Computed values

Q: What does HSE06@PBE give for an ordered ZnS₀.₅Se₀.₅(11-20) slab in P3m1, No. 156 (film thickness 5.8 Å)?
A: The electron affinity is 3.16 eV.

Task: estimate the vdW-DF-C09 result for a cuprite-type Ag₂O(111) slab (film thickness 8.0 Å).
Answer: electron affinity 4.43 eV

Task: estimate the PW91 result for a (010)-cut slab of ordered Mg₀.₅Zn₀.₅O (film thickness ca. 11 Å, Miller–Bravais indices {10-10} in the hexagonal parent, Sn substitution at the outermost Mg positions).
Answer: electron affinity 3.28 eV

Q: What does MS2 give for a 2D sheet of Sn₂Pt₂S₃Se₅ (remark: doubtful)?
A: The electron affinity is 4.43 eV.

Task: estimate the PBE result for the (11-20) facet of CaMgTe₂ (calcium magnesium telluride) in P3m1, No. 156 (film thickness 4.7 Å).
Answer: electron affinity 2.67 eV

Q: What does r2SCAN give for a 2D sheet of ordered W₀.₅Mo₀.₅O₃ in Pmn2₁, No. 31 (2-layer slab)?
A: The electron affinity is 7.09 eV.

Task: estimate the vdW-DF-cx result for a Ge₃C(11-20) slab in P3m1, No. 156 (film thickness 3.6 Å).
Answer: electron affinity 4.15 eV

Task: estimate the r2SCAN+D3(BJ) result for a (11-20)-cut slab of Cd₂PCl (roughly 9 angstroms thick, using the ordered phase's crystallographic axes, outermost phosphorus atoms replaced by antimony).
Answer: electron affinity 4.14 eV

Q: What does r2SCAN give for a γ-CuI(110) slab (film thickness 18.9 Å)?
A: The electron affinity is 2.87 eV.
In experiments on CuI (F-43m), the electron affinity is 3 eV.

Q: What does LAK give for a Zn₅S₃SeTe(100) slab in Imm2, No. 44 (film thickness 3.9 Å)?
A: The electron affinity is 2.97 eV.

Q: What does r2SCAN+rVV10 give for a sheet of SnBiSbSe4 in R3m (2 layers) (remark: doubtful)?
A: The electron affinity is 4.98 eV.

Q: What does LDA give for a 2D sheet of 1T-PtSSe (2-layer slab) (remark: doubtful)?
A: The electron affinity is 5.55 eV.

Task: estimate the PBE+D3 result for the (11-20) facet of CdZn₂Te₃ (cadmium zinc telluride) in P3m1, No. 156 (film thickness 8.7 Å).
Answer: electron affinity 3.34 eV

Q: What does HSE06 give for a 2D sheet of Al₄Ga₂TeSe₅ (remark: doubtful)?
A: The electron affinity is 3.74 eV.

Q: What does rSCAN give for the (11-20) surface of Ga2AlAs2Sb in P3m1 (10.4 Å film)?
A: The electron affinity is 4.18 eV.

Task: estimate the PBE0@PBE result for the (100) facet of HfO₂ (hafnium oxide) in P4₂/nmc, No. 137 (film thickness 8.9 Å).
Answer: electron affinity 1.03 eV
In the lab, HfO2 (phase not stated) shows an electron affinity of 2.5 eV.